Relaxed structures from a DFT study of a Si vacancy near the interface of Si3N4 on Si(001)

They can include metastable forms and reference structures, such as a clean host or a free molecule. Learned potentials proposed many of the starting structures, and made any amorphous part.

A periodic cell (H36N144Si325, charge +2), relaxed in HSE06:
505
Lattice="11.5491 11.5491 0 -11.5491 11.5491 0 0.5542 0.4135 28.1478" pbc="T T T"
Si -4.988 8.938 0.042
Si 6.561 8.939 0.035
N -4.683 15.075 0.034
N 6.869 15.074 0.037
N -0.136 5.007 0.106
N -5.004 10.626 0.124
N 6.546 10.626 0.119
N -0.138 16.553 0.112
H 0.089 5.981 0.26
H 0.082 17.53 0.259
N -7.505 15.493 0.463
N 4.046 15.492 0.468
N -7.397 11.767 0.577
N 4.153 11.759 0.571
Si -1.838 11.993 0.812
Si 9.706 11.994 0.809
Si -1.62 4.538 0.982
Si -1.827 8.464 0.966
Si -1.622 16.088 0.987
Si -1.829 20.013 0.963
Si 2.49 3.464 1.147
Si 2.492 15.009 1.149
Si -9.006 11.516 1.241
Si 2.547 11.513 1.239
Si -5.905 15.344 1.216
Si 5.646 15.343 1.218
Si 2.818 7.714 1.353
Si -5.91 11.401 1.417
Si 5.639 11.401 1.412
Si 2.818 19.263 1.352
Si -6.336 7.822 1.56
Si 5.214 7.822 1.556
Si -1.585 2.354 2.225
Si -1.585 13.902 2.228
Si 2.127 5.65 2.354
Si -1.774 6.376 2.374
Si 2.125 17.197 2.352
Si -1.779 17.926 2.376
Si -5.659 5.796 2.517
Si -1.913 10.19 2.493
Si 9.629 10.19 2.491
Si -5.664 17.344 2.515
Si -9.39 9.629 2.587
Si 2.164 9.63 2.589
Si -5.561 13.454 2.578
Si 5.989 13.453 2.577
Si -9.28 13.35 2.705
Si 2.269 13.346 2.707
Si -5.831 9.665 2.94
Si 5.714 9.666 2.936
Si 0.184 6.036 3.708
Si -3.519 13.69 3.731
Si 8.032 13.691 3.728
Si 0.179 17.583 3.705
Si 0.201 2.131 3.792
Si -3.669 6.033 3.775
Si 0.1 9.863 3.782
Si 0.2 13.679 3.795
Si -3.677 17.58 3.775
Si 0.091 21.409 3.78
Si 3.967 5.753 3.894
Si 3.967 17.301 3.888
Si -3.72 9.827 3.964
Si 7.821 9.827 3.962
Si -7.405 13.462 4.06
Si 4.145 13.458 4.06
Si -7.711 9.72 4.226
Si 3.84 9.713 4.232
Si -3.622 4.06 5.118
Si 0.181 4.089 5.116
Si -3.632 15.607 5.122
Si 0.171 15.638 5.116
Si 0.158 0.205 5.2
Si 0.169 7.901 5.155
Si 7.835 7.859 5.249
Si -3.659 11.798 5.235
Si 0.16 11.756 5.205
Si 7.888 11.799 5.233
Si 0.148 19.446 5.154
Si 3.944 7.675 5.329
Si -3.689 7.86 5.253
Si -7.507 15.457 5.307
Si 4.041 15.456 5.301
Si 3.943 19.228 5.314
Si -7.549 11.654 5.5
Si 4.001 11.651 5.502
Si -1.723 4.034 6.517
Si -1.737 15.58 6.521
Si 2.061 4.008 6.571
Si -5.624 7.813 6.592
Si -1.732 7.823 6.573
Si 2.02 7.814 6.632
Si 5.918 7.804 6.617
Si -1.747 11.706 6.614
Si 9.801 11.704 6.609
Si -5.539 15.556 6.57
Si 2.054 15.555 6.56
Si 6.015 15.554 6.555
Si -1.769 19.362 6.566
Si 2.012 19.369 6.608
Si -9.543 11.732 6.692
Si -5.542 11.714 6.691
Si 2.008 11.726 6.697
Si 6.006 11.707 6.693
Si -1.746 2.133 7.92
Si -5.586 5.904 7.949
Si -1.754 13.681 7.928
Si -1.773 21.278 7.946
Si 2.032 2.132 7.994
Si -1.716 5.904 7.96
Si 2.058 5.896 7.985
Si -5.585 9.727 7.967
Si -1.743 9.74 7.961
Si 2.061 9.74 7.986
Si 5.956 9.726 7.983
Si -5.586 13.674 7.99
Si 2.029 13.681 7.988
Si 5.967 13.673 7.979
Si -5.601 17.444 7.986
Si -1.784 17.448 7.965
Si 2.037 17.453 7.953
Si 2.053 21.289 7.966
Si -3.663 5.916 9.296
Si 4.001 5.907 9.33
Si -7.541 9.739 9.289
Si -3.674 9.712 9.334
Si 4.008 9.739 9.321
Si -7.552 13.674 9.308
Si -3.659 13.687 9.332
Si 0.125 13.674 9.348
Si 3.998 13.676 9.295
Si 7.898 13.676 9.313
Si 0.136 17.442 9.325
Si 3.998 17.467 9.266
Si 0.139 21.249 9.325
Si 0.128 2.133 9.354
Si 0.186 5.868 9.386
Si 0.165 9.709 9.367
Si 7.862 9.7 9.351
Si -3.711 17.431 9.373
Si -7.552 11.692 10.581
Si -3.664 11.713 10.588
Si 0.158 11.701 10.626
Si 4.002 11.706 10.597
Si 7.867 11.706 10.595
Si 11.664 11.684 10.575
Si -3.679 4.046 10.706
Si 3.986 4.013 10.738
Si -3.673 7.785 10.718
Si 4.006 7.809 10.723
Si 0.142 15.582 10.741
Si 3.985 15.593 10.676
Si 0.145 19.327 10.723
Si 4.001 19.354 10.67
Si 0.21 3.994 10.822
Si 0.19 7.774 10.767
Si -3.749 15.544 10.813
Si -3.708 19.327 10.764
Si -9.508 11.677 11.881
Si -5.609 11.731 11.898
Si 5.934 11.745 11.92
Si 9.775 11.651 11.948
Si -1.766 11.659 11.957
Si 2.09 11.726 11.958
Si 5.905 15.607 12.035
Si -1.763 4.058 12.084
Si -5.634 7.767 12.051
Si -1.756 7.756 12.098
Si 5.892 7.777 12.14
Si -1.777 15.603 12.1
Si 2.091 15.597 12.086
Si -1.77 19.308 12.107
Si 2.094 19.313 12.072
Si 2.17 3.949 12.235
Si 2.127 7.775 12.16
Si -5.737 15.494 12.212
Si -5.578 9.808 13.187
Si 9.772 13.594 13.238
Si 2.05 21.338 13.236
Si -1.747 9.741 13.33
Si 9.782 9.744 13.339
Si 2.069 9.828 13.332
Si 5.974 9.844 13.279
Si -1.772 13.591 13.264
Si 5.864 13.654 13.308
Si -9.361 13.418 13.435
Si 2.125 13.629 13.35
Si -5.845 13.458 13.495
Si 5.875 17.443 13.541
Si -1.758 5.902 13.59
Si 5.84 5.86 13.646
Si -1.761 17.451 13.603
Si 2.117 17.455 13.577
Si 2.158 5.874 13.681
Si -7.519 10.199 14.401
Si 0.149 2.013 14.544
Si -3.754 13.572 14.508
Si 7.838 13.562 14.52
Si -3.706 9.68 14.611
Si 4.043 10.057 14.558
Si 0.153 13.567 14.591
Si 7.862 9.731 14.679
Si 0.15 9.771 14.709
Si 0.169 21.302 14.665
Si 4.008 13.771 14.784
Si -3.75 5.832 14.91
Si -3.745 17.393 14.944
Si 0.194 5.92 14.995
Si -7.709 12.555 15.032
Si 0.205 17.468 14.983
Si 4.009 17.551 15.061
Si 4.017 5.988 15.266
Si -3.584 11.685 15.805
Si -7.452 8.384 15.873
Si 7.854 11.72 15.915
Si 11.592 11.722 15.933
Si 4.114 8.289 15.989
Si 0.103 11.721 16.012
Si 0.174 3.775 16.063
Si -3.762 7.864 16.128
Si 4.018 11.857 16.12
Si -3.706 15.276 16.077
Si 0.159 15.336 16.095
Si 7.866 15.282 16.069
Si 7.78 7.873 16.163
Si 0.266 7.982 16.247
Si 0.287 19.54 16.226
Si 3.993 15.407 16.553
H -1.956 9.826 17.123
H 9.623 9.825 17.119
Si -1.747 3.15 17.274
Si -1.819 8.34 17.319
Si -9.623 11.895 17.329
Si -1.842 12.226 17.301
Si 9.691 12.235 17.28
Si -1.761 14.699 17.29
Si -1.792 19.886 17.306
Si 2.362 20.286 17.331
Si 3.979 4.29 17.44
Si -5.657 8.55 17.363
Si 2.33 8.708 17.382
Si 6.036 11.726 17.386
Si 2.002 11.805 17.398
Si 5.914 8.57 17.457
Si -5.123 11.721 17.492
Si 6.165 14.786 17.639
Si 1.759 3.336 17.746
Si -5.356 14.78 17.69
Si 1.818 14.877 17.725
N -5.526 10.195 18.086
N 6.104 10.161 18.179
N -9.399 10.361 18.155
N 2.107 10.262 18.253
N 6.276 13.124 18.447
N 1.589 1.672 18.458
N 2.75 7.425 18.514
N -5.18 13.095 18.499
N 1.643 13.207 18.47
N 2.795 19.032 18.478
N 5.627 7.405 18.721
N -5.927 7.488 18.7
N -1.76 3.998 18.861
N 1.27 4.565 18.924
H 0.014 7.199 18.865
H 6.859 10.132 18.872
N -1.722 15.546 18.875
N 6.646 15.895 18.936
N 1.348 16.094 18.933
H 0.065 18.808 18.862
H 6.423 6.832 18.971
H -5.095 7.009 19.02
N -4.843 15.891 18.965
H -5.643 10.118 19.093
N 4.009 5.048 19.237
Si 4.156 6.872 19.37
N -0.41 9.889 19.428
Si -1.604 11.158 19.423
Si 9.971 11.169 19.388
N 4.026 16.688 19.413
Si 4.181 18.422 19.374
N -0.358 21.466 19.399
Si 1.333 7.342 19.51
Si 1.396 18.944 19.488
Si -1.735 8.733 19.633
Si -1.67 20.28 19.614
Si -3.337 4.076 19.666
Si -3.272 15.631 19.697
Si 1.304 21.761 19.734
Si -0.265 4.264 19.761
Si 1.249 10.164 19.784
Si -0.191 15.805 19.759
Si 0.814 12.93 20.039
Si 0.791 1.394 20.056
N 8.816 10.087 20.12
N -2.766 10.105 20.169
N -0.848 12.439 20.194
N 10.694 12.439 20.22
Si 6.413 13.264 20.208
Si -6.135 15.829 20.17
Si 5.368 15.874 20.177
Si 2.482 16.487 20.245
Si 2.392 4.89 20.251
Si -5.075 13.247 20.276
H -1.462 13.212 20.42
N 1.638 8.731 20.517
H 10.062 13.198 20.45
N 1.727 20.348 20.477
N -3.689 14.193 20.64
N 7.828 14.182 20.608
N 0.53 2.962 20.651
N -6.418 14.247 20.689
N 5.105 14.278 20.695
N 0.529 14.484 20.653
N 1.718 6.337 20.793
N 1.61 11.543 20.797
N -9.911 11.576 20.776
N 1.767 17.943 20.772
H 6.196 8.775 20.939
H -7.545 10.227 20.906
H 4.03 10.307 20.858
N -2.268 7.768 20.988
N -2.213 19.325 20.977
N -3.157 5.057 21.08
N 4.117 7.119 21.125
N -3.126 16.618 21.105
N 4.186 18.755 21.16
N -0.612 5.076 21.27
H -5.493 8.519 21.302
N -0.569 16.624 21.266
Si 2.556 7.724 21.511
N -5.529 12.12 21.525
N 6 12.137 21.494
H -5.014 17.347 21.544
Si 2.608 19.318 21.499
H -5 5.771 21.614
Si -3.196 9.225 21.614
Si 8.394 9.236 21.596
N -5.782 16.691 21.591
N 3.122 4.378 21.741
Si -1.965 6.162 21.692
N -4.926 9.25 21.727
N 6.663 9.261 21.7
N 5.779 16.669 21.652
Si -1.911 17.722 21.696
N 3.089 15.961 21.793
N -7.541 10.424 21.904
N 4.012 10.415 21.872
Si -0.294 3.503 22.046
Si -0.272 15.044 22.044
Si 8.314 15.142 21.986
Si -3.2 15.16 22.017
Si 4.282 5.704 22.193
Si -8.884 11.494 22.23
Si 2.673 11.49 22.225
Si -6.646 13.345 22.17
Si 4.898 13.362 22.154
Si 4.289 17.274 22.203
Si -5.834 10.585 22.323
Si 5.726 10.598 22.284
N -8.358 13.143 22.345
N 3.183 13.144 22.346
N -1.751 2.769 22.36
N -1.733 14.329 22.385
H 0.048 8.774 22.512
H 0.053 20.332 22.509
Si 2.521 3.12 22.811
H -0.521 11.575 22.811
H 11.027 11.576 22.809
Si 2.521 14.678 22.82
N -0.235 7.959 23.041
N -0.232 19.513 23.031
N 2.424 8.082 23.095
N 2.415 19.657 23.086
N 0.843 3.066 23.202
N -2.57 9.543 23.237
N 8.99 9.547 23.227
N 0.844 14.606 23.214
N -2.263 6.425 23.42
N -2.242 17.976 23.423
N -3.527 15.363 23.71
N 8.019 15.36 23.694
Si -1.723 8.087 23.834
N 2.105 10.849 23.789
N -9.452 10.863 23.79
N -0.65 11.531 23.819
N 10.897 11.537 23.817
N -6.092 13.584 23.817
N 5.451 13.581 23.814
Si -1.714 19.641 23.832
N 4.241 5.942 23.889
Si 1.118 7.433 23.928
N -3.31 12.499 23.87
N 8.237 12.499 23.863
Si -2.415 13.961 23.911
Si 9.125 13.964 23.894
N 4.229 17.512 23.908
Si 1.122 18.988 23.918
N -5.483 10.832 24.022
N 6.076 10.822 23.992
N 1.388 5.792 24.078
N 1.38 17.35 24.094
H 4.444 7.934 24.227
Si -2.309 11.081 24.194
Si 9.238 11.086 24.188
N 3.108 3.537 24.34
Si 2.677 9.261 24.3
H 4.423 19.473 24.266
Si 2.673 20.82 24.299
Si 6.6 12.432 24.447
N 3.102 15.086 24.359
Si -3.15 5.324 24.483
H 0.634 5.279 24.529
Si -4.942 12.435 24.464
H 0.623 16.844 24.545
Si -3.134 16.88 24.489
Si 2.848 5.204 24.743
N -7.244 8.845 24.677
N 4.311 8.837 24.669
Si 2.844 16.756 24.748
Si 0.46 2.762 24.832
Si 0.813 11.55 24.773
Si 0.464 14.306 24.839
Si 0.805 23.106 24.775
N -4.5 6.292 24.89
N -4.492 17.841 24.886
N -1.244 2.535 25.049
Si 5.507 5.641 25.014
Si 5.497 17.193 25.019
N -1.243 14.074 25.071
Si -7.074 14.341 25.068
Si 4.475 14.342 25.068
N 1.413 8.448 25.305
Si -5.983 9.77 25.301
Si 5.572 9.773 25.279
N 1.41 20.008 25.299
N 1.311 1.5 25.524
N 1.314 13.041 25.528
N -1.439 19.96 25.548
N -1.442 8.407 25.55
N -6.313 15.691 25.78
N 5.237 15.692 25.785
N 0.415 4.101 25.891
N -2.741 10.834 25.862
N 8.81 10.835 25.856
N 0.418 15.645 25.9
N -2.426 4.883 26.012
N -2.416 16.438 26.018
N 0.356 10.722 26.143
N 0.352 22.278 26.145
Si -1.225 3.731 26.245
N -4.966 12.56 26.2
N 6.582 12.55 26.187
N -4.563 8.834 26.285
N 6.99 8.835 26.276
Si 0.122 9.048 26.253
N -7.615 13.277 26.309
N 3.936 13.277 26.312
Si -1.22 15.279 26.257
Si 0.122 20.602 26.251
Si -4.772 7.068 26.448
Si 6.778 7.072 26.442
Si -2.725 9.223 26.36
Si 8.826 9.225 26.355
N 2.825 5.334 26.478
N -6.795 10.578 26.528
N 4.756 10.574 26.51
N 2.824 16.886 26.488
N 5.199 6.517 26.551
N 5.198 18.067 26.563
Si -9.233 13.267 26.944
Si 2.32 13.264 26.945
H -7.506 10.038 27.001
H 4.047 10.029 26.979
Si -3.545 11.931 27.048
Si 8.002 11.931 27.038
Si -6.506 12.179 27.009
Si 5.044 12.174 27
Si 4.45 5.061 27.068
Si 4.449 16.609 27.072
Si 1.429 4.572 27.161
Si 1.432 16.12 27.168
H -1.271 3.234 27.621
H -1.275 14.787 27.634
Si -2.961 5.075 27.683
N -3.753 6.576 27.693
Si -2.961 16.627 27.687
N -3.757 18.127 27.692
Si 0.451 11.077 27.825
Si 0.448 22.628 27.828
N 2.075 3.183 27.934
N -2.513 12.864 27.916
N 9.035 12.864 27.908
N 2.076 14.728 27.94
N 0.053 9.253 28.016
N -9.514 11.889 27.997
N 2.037 11.884 27.997
N 0.052 20.804 28.015
H -3.16 7.307 28.074
H 2.991 8.309 28.07
N -2.705 8.993 28.064
N 8.843 8.992 28.059
H -3.787 14.523 28.132
H 7.763 14.521 28.132
H -3.164 18.858 28.072
H 2.996 19.859 28.069
